Crystal & Space group & System & Theory & Remark & Result \\
\hline
diffusion of the Ni self-interstitial along the Σ7 (321)[-111] symmetric tilt grain boundary in CsCl-type NiAl & - & - & RPBE & not checked against measurements & migration barrier (along [-111]) 0.50 eV \\
Al3V intermetallic & I4/mmm & aluminum-on-vanadium-site plus vanadium monovacancy pair, Al3Ti-type structure & RPBE & the same calculation in r2SCAN missed its lab check on diffusion in compounds; uses lower magnetic states in which it wasn't relaxed & migration barrier (in the basal plane) 3.51 eV; activation energy of diffusion, formation plus migration (in the basal plane, stoichiometric crystal at 300 °C) 6.43 eV; migration barrier (along c) 4.24 eV; activation energy of diffusion, formation plus migration (along c, stoichiometric crystal at 300 °C) 7.17 eV; migration barrier counted from the lowest metastable state on its path (along c) 3.95 eV \\
MgO & Fm-3m & Na migration by the vacancy mechanism, path: the lowest for long-range travel, on Mg's site, paired with a vacancy of Mg, charge -3 & HSE06 & the pair may not be bound; not checked against measurements & migration barrier 1.71 eV \\
4H-SiC & - & Hf_{i} migration, path: the lowest for long-range travel within one plane, charge +4 & PBEsol & not checked against measurements & migration barrier 2.14 eV \\
CuAl2 & I4/mcm & Cu-Al divacancy & PBEsol & the same calculation in r2SCAN missed its lab check on diffusion in compounds; a lower path may exist & migration barrier (in the basal plane) 0.75 eV; activation energy of diffusion, formation plus migration (in the basal plane, stoichiometric crystal at 300 °C) 2.88 eV \\
hexagonal La2O3 & P-3m1 & Ag migration by the interstitial mechanism, path: the lowest for long-range travel within one plane, charge +1 & PBEsol & not checked against measurements & migration barrier 0.89 eV; migration volume (positive if pressure raises the barrier) 17.0 Å³; slope of the migration barrier with tensile biaxial strain in the (001) plane 90 meV/%; slope of the migration barrier with tensile strain under uniaxial stress along [100] (minimum over orientations) -20 meV/%; slope of the migration barrier with tensile strain under uniaxial stress along [100] (maximum over orientations) 93 meV/% \\
tetragonal rutile SnO2 & - & Ga_{i} migration, path: the lowest for long-range travel along one line, charge +3 & PBEsol & not checked against measurements & migration barrier 0.12 eV; migration volume (positive if pressure raises the barrier) 2.1 Å³; slope of the migration barrier with tensile biaxial strain in the (001) plane -16 meV/%; slope of the migration barrier with tensile strain under uniaxial stress along [100] -3 meV/% \\
TiSi2 & Fddd & Mn migration by the interstitial mechanism, axes a < b < c & optB86b-vdW on r2SCAN geometries & not checked against measurements & migration barrier (in all three dimensions) 0.82 eV; solution energy at the highest saddle (against bulk Mn) 2.72 eV \\